Simulation summary

We ran the study of a defect in HSE06 (with r²SCAN+rVV10's lattice and size correction) on the Al_{Ni} defect in O1-NiO₂ and found that its defect's acceptor level by HSE06, above the valence-band top is 0.58 eV and its defect's deepest level by HSE06, from the nearer band edge is 0.58 eV.
We ran a hydrogen-like model (on r²SCAN+rVV10's band mass) on the Sb_{Te} defect in GeAs₄Te₇ (P3̄m1) (remark: a hydrogen-like estimate) and found that its defect's deepest level, from the nearer band edge is 0.00 eV and its Sb's acceptor level above the valence-band top is 0.00 eV.